DFT results

gas-phase formation of Ta(OOH)F₄ and HF from TaF₅ and H₂O₂ by protonolysis by ωB97X-D3(BJ) → reaction entropy at 298 K and 1 bar -14.1 J/(mol K), zero-point contribution to the reaction enthalpy -4.2 kJ/mol